DFT results

Ga2Mg3Ni3Rh8 (Pm-3m) by r2SCAN -> ΔH_f -0.37 eV/atom
B6Co6CrMn4V (Pm) by r2SCAN -> ΔH_f -0.39 eV/atom
Ag5Au3Si2 (Pmma), no spin by r2SCAN -> ΔH_f -0.02 eV/atom
TaVO3F4 (Pm) by r2SCAN -> ΔH_f -3.05 eV/atom
ZrBe4C3 (R-3m) by r2SCAN -> ΔH_f -0.41 eV/atom
BiF3Sc2 (Cmcm) by r2SCAN+rVV10 -> ΔH_f -3.03 eV/atom
Bi2MgO8Pb (P-1) by r2SCAN -> ΔH_f -1.26 eV/atom
CrGeTi (P-62m) by r2SCAN -> ΔH_f -0.44 eV/atom
As2Ba2Mn2Te3Zn2 (I-4m2) by r2SCAN+rVV10 -> ΔH_f -0.99 eV/atom
Co2Ni4P6Sr3 (Immm) by r2SCAN -> ΔH_f -0.85 eV/atom
Li6O7Sb2 (P1) by r2SCAN -> ΔH_f -1.94 eV/atom
La2O6TiV (C2/m) by HSE06 -> ΔH_f -3.34 eV/atom
Fe8O16Ti3 (I-42d) by r2SCAN+U -> ΔH_f -2.07 eV/atom
KO9OsSr2Ti2 (P4mm) by r2SCAN+U -> ΔH_f -2.81 eV/atom
CoS (P6_3mc) by r2SCAN -> ΔH_f -0.49 eV/atom [measured: CoS (P63/mmc): formation enthalpy -80.8 kJ/mol (298 K)]
Mn6Co3Sn7 (R-3m) by r2SCAN -> ΔH_f 0.01 eV/atom